Formula  Symmetry  System  Theory  Result
BaLaCoRuO6  P21  -  r2SCAN+U  formation enthalpy -2.40 eV/atom
tetragonal TiBaO3  #99  (210) facet  DFT (r2SCAN)  specific surface energy 0.98 J/m²